DFT results

r²SCAN+D3(BJ) run on Au₂GeSe₃ (Cmc2₁, No. 36), +1.5% biaxial strain in the (100) plane, other dimensions held finished: electron effective mass m* = 0.38 m₀